Simulation summary

Compound; Space group; System; Method; Result
HfPtSe3Te; No. 156; -; LDA; electronic density of states near the Fermi level (within about 0.2 eV) 0.210 states/eV per atom
Rb2Sr2Cl3I3; Pmmm; -; PBE; "crystal density 3.048 g cm⁻³; mean NN distance 3.215 Å; lattice parameter along the a axis 5.624 Å; b 6.169 Å; c lattice constant 13.09 Å; Sr-site bond length averaged over the 6 nearest neighbours 3.056 Å"
MoAlN; No. 129; -; PBE; "crystal density 6.111 g cm⁻³; mean NN distance 2.317 Å; lattice parameter along the a axis 2.831 Å; c lattice constant 9.286 Å; Mo-site bond length averaged over the 5 nearest neighbours 2.147 Å"
CuIn2Al3O8; No. 8; -1.6% biaxial strain parallel to (001); PBE; "distance from Al to its farthest first-shell neighbor 2.025 Å; out-of-plane strain ε⊥ for the (001) orientation 1.757 %"